First-principles data

When an In atom (bonded to 5 O; 3.51 Å from the defect) at an O vacancy with one H 3.9 Å away (charge +1; as H on metal; the missing O was bonded to 1 In and 3 Zn; the metals nearest to the vacant site are Zn at 2.0 Å, Zn at 2.1 Å, Zn at 2.4 Å, In at 2.5 Å and In at 3.0 Å) in amorphous 3:1:1 indium-gallium-zinc oxide is calculated with DFT (r2SCAN) (remark: not checked against measurements; a learned potential made the glass; without the cell's charged background, about 0.2 eV higher per unit of positive charge; with the core hole its sign may differ), the initial-state In 1s binding-energy shift (relative to its element's mean in the defect-free film) is 0.08 eV and the initial-state In 1s binding-energy shift (relative to the same atom without the defect) is -0.16 eV. We ran DFT (r2SCAN) on an In atom (bonded to 5 O; 3.54 Å from the defect) at an O vacancy with one H 3.0 Å away (charge -1; as H on metal; the missing O was bonded to 1 In and 3 Zn; the metals nearest to the vacant site are Zn at 1.4 Å, Zn at 1.5 Å, In at 2.1 Å, Zn at 2.5 Å and Zn at 3.2 Å) in amorphous In-Zn oxide (In:Zn = 1:3) (remark: not checked against measurements; a learned potential made the glass; it may ionize in a larger cell; metals trap two of the electrons, and in HSE06 such forms are almost never as stable as charge +1; without the cell's charged background, about 0.2 eV higher per unit of positive charge; with the core hole its sign may differ) and found that its initial-state In 1s binding-energy shift (relative to its element's mean in the defect-free film) is -0.41 eV and its initial-state In 1s binding-energy shift (relative to the same atom without the defect) is -0.06 eV. When an In atom (neighbours O at 2.07, 2.22, 2.24, 2.25, 2.26 and 2.32 Å; nearest metal Ga at 3.10 Å) in amorphous 1:3:2 indium-gallium-zinc oxide (defect-free, quenched sample 8) is calculated with DFT (r2SCAN) (remark: not checked against measurements; a learned potential made the glass), the initial-state In 1s binding-energy shift (relative to its element's mean in the defect-free film) is 0.24 eV. When an In atom (bonded to 6 O; 3.97 Å from the defect) at an O vacancy (charge +2; the missing O was bonded to 2 In and 1 Zn; nearest metals Zn at 2.4 Å, Zn at 2.6 Å, In at 2.7 Å, In at 3.0 Å and In at 3.1 Å) in amorphous 2:1:3 indium-gallium-zinc oxide is calculated with DFT (r2SCAN) (remark: not checked against measurements; a learned potential made the glass; without the cell's charged background, about 0.2 eV higher per unit of positive charge; with the core hole its sign may differ), the initial-state In 1s binding-energy shift (relative to its element's mean in the defect-free film) is 0.05 eV and the initial-state In 1s binding-energy shift (relative to the same atom without the defect) is -0.15 eV. We ran DFT (r2SCAN) on an In atom (bonded to 5 O; 2.67 Å from the defect) at an O vacancy (charge +2; the missing O was bonded to 2 In and 2 Zn; nearest metals In at 2.4 Å, In at 2.7 Å, Zn at 2.7 Å, Zn at 2.7 Å and Zn at 2.7 Å) in a-In-Zn-O (cation ratio In:Zn = 1:1) (remark: not checked against measurements; a learned potential made the glass; without the cell's charged background, about 0.2 eV higher per unit of positive charge; with the core hole its sign may differ) and found that its initial-state In 1s binding-energy shift (relative to its element's mean in the defect-free film) is 0.42 eV and its initial-state In 1s binding-energy shift (relative to the same atom without the defect) is 0.42 eV. We ran DFT (r2SCAN) on an In atom (bonded to 6 O; 3.91 Å from the defect) at an O vacancy holding two H (charge 0; as two H on metals; the missing O was bonded to 2 In and 1 Zn; nearest metals Zn at 2.0 Å, In at 2.1 Å, Zn at 2.9 Å, In at 3.1 Å and Zn at 3.4 Å) in amorphous 2:1:2 indium-gallium-zinc oxide (remark: not checked against measurements; a learned potential made the glass; includes a lasting rearrangement of the glass; with the core hole its sign may differ) and found that its initial-state In 1s binding-energy shift (relative to its element's mean in the defect-free film) is -0.13 eV and its initial-state In 1s binding-energy shift (relative to the same atom without the defect) is 0.42 eV. When an In atom (neighbours O at 2.07, 2.10, 2.12, 2.20, 2.21 and 2.44 Å; nearest metal Zn at 3.08 Å) in a-In-Zn-O (cation ratio In:Zn = 2:1) (defect-free, quenched sample 3) is calculated with DFT (r2SCAN) (remark: not checked against measurements; a learned potential made the glass), the initial-state In 1s binding-energy shift (relative to its element's mean in the defect-free film) is -0.44 eV. We ran DFT (r2SCAN) on an In atom (bonded to 5 O; 2.74 Å from the defect) at interstitial H (charge -1; as a hydroxyl; nearest metals In at 2.1 Å, In at 2.4 Å, In at 2.4 Å, In at 2.7 Å and In at 2.8 Å) in a-In-Ga-O (cation ratio In:Ga = 2:1) (remark: not checked against measurements; a learned potential made the glass; the structure isn't a minimum in HSE06; it may ionize in a larger cell; metals trap two of the electrons, and in HSE06 such forms are almost never as stable as charge +1; without the cell's charged background, about 0.2 eV higher per unit of positive charge; with the core hole its sign may differ) and found that its initial-state In 1s binding-energy shift (relative to its element's mean in the defect-free film) is -0.13 eV and its initial-state In 1s binding-energy shift (relative to the same atom without the defect) is 0.03 eV.